Simulation summary

Crystal  Case  Theory  Remark  ⁹¹Zr principal hyperfine coupling constant of smallest magnitude [MHz]  Intermediate-magnitude principal value of the ⁹¹Zr hyperfine tensor [MHz]  Largest-magnitude principal value of the ⁹¹Zr hyperfine tensor [MHz]
monoclinic zirconium dioxide  Nb–vacancy defect pair (NbZr–VO), charge +2, spin 1/2, on the O site with 3 Zr at a mean 2.09 Å, about C1 symmetry, nucleus: Zr with 7 O at 2.05 to 2.28 Å, 3.4 Å from the atom with the most spin  hybrid DFT (HSE06)  hardly checked against measurements for such a metal; the isotropic part is numerically unsure by about 3 MHz; the isotropic part lacks core polarization  -11.5  -12.6  -14.8